{"formula": "HgZn3Te4", "sg": "Cm", "case": "(010)-oriented surface, 10.9 Å film", "xc": "BEEF-vdW", "ionization energy [eV]": 5.34}
{"formula": "W2Mo3S6Se4", "sg": "Cm", "case": "isolated sheet, 1 layer", "xc": "HSE06+D3(BJ)", "ionization energy [eV]": 5.98}
{"formula": "Rb2SrSn2Se4", "sg": "C2/m", "case": "(010) surface, 8.4 Å film", "xc": "TM", "ionization energy [eV]": 4.00}
{"formula": "ZrTeS4", "case": "Br substitutional on S (BrS) (next to 2 Te and 1 Zr) in a sheet, 1 in 48", "xc": "HSE06", "remark": "doubtful: the cells may differ in a second way, such as a distortion that only some of them made, so their differences needn't come from the stated change", "ionization energy [eV]": 4.79}
{"formula": "HgZn2S3", "sg": "Imm2", "case": "(100)-oriented surface, 5.8 Å film", "xc": "PBEsol", "ionization energy [eV]": 5.87}
{"formula": "HgZnTe2", "sg": "I-42d", "case": "(110)-oriented surface, 11.1 Å film", "xc": "LDA", "ionization energy [eV]": 5.17}
{"formula": "NaFeGe2O6", "sg": "C2/c", "case": "(110) surface, 13.1 Å film", "xc": "HISS", "remark": "not the ground state", "ionization energy [eV]": 8.83}
{"formula": "PtS2", "case": "neutral Pt on the S site (PtS) in a sheet, 36-atom cell", "xc": "HSE06", "remark": "doubtful", "ionization energy [eV]": 6.70}
{"formula": "Ga2SeS", "sg": "Imm2", "case": "sheet, 1 layer", "xc": "r2SCAN", "ionization energy [eV]": 6.23}
{"formula": "Sn2PtS6", "sg": "C2/m", "case": "isolated sheet, 1 layer", "xc": "r2SCAN+D3(BJ)", "ionization energy [eV]": 6.63}
{"formula": "LiGaSi2O6", "sg": "C2/c", "case": "(001) surface, 9.9 Å film", "xc": "r2SCAN", "ionization energy [eV]": 6.57}
{"formula": "SrAg2S2", "sg": "P-3m1", "case": "(0001) surface, 6.9 Å film", "xc": "LDA", "ionization energy [eV]": 4.84}
{"formula": "Ba2SeTe", "sg": "Pmmn", "case": "(010) surface, 10.2 Å film", "xc": "r2SCAN", "ionization energy [eV]": 4.33}
{"formula": "Al2O3", "sg": "P2_1/c", "case": "(001)-oriented surface, 5.0 Å film", "xc": "r2SCAN", "ionization energy [eV]": 7.20}
{"formula": "InAl4PAs4", "sg": "Cm", "case": "(010)-oriented surface, 8.1 Å film", "xc": "LAK", "ionization energy [eV]": 5.70}
{"formula": "CdAlAsSe", "sg": "R3m", "case": "(11-20)-oriented surface, 8.2 Å film", "xc": "TASK", "ionization energy [eV]": 5.87}